Computed values

r2SCAN predicts that WRhB (space group Cmcm) (no spin) has an atomic volume of 12 Å^3/atom.
r2SCAN predicts that BeSO4 (space group P3121) has a net spin moment of 0.0 μ_B/atom.
r²SCAN+rVV10 predicts that SeOCl2 (space group P-1) has a density ρ of 2.86 g/cm^3, an E_hull (compound itself excluded from the hull) of 8 meV/atom and a cohesive energy (E_coh) of 2.64 eV/atom.
r2SCAN gives Re2FeB2 (space group Immm) a G of 164 GPa and an elastic modulus (E) of 424 GPa.
PBE gives Hf2OsB2 (space group P4/mbm) (no spin) an atomic volume of 13 Å^3/atom.
r2SCAN predicts that MnAg7O2 (space group C2/m) has a maximum atomic magnetic moment μ_max of 3.08 Bohr magnetons, a μ_0M_s of 0.00 T, a modulus of the electron spin polarization P(EF) of 0.0 % and an energy advantage of parallel spin alignment over the best alternative arrangement of -38 meV per magnetic atom.
r²SCAN+rVV10 predicts that LiNbO3-type FeScO3 has an atomic volume of 11 Å^3/atom.
r²SCAN+rVV10 gives CsFe2F6 (space group Imma) a net spin moment of 0.0 μ_B/atom.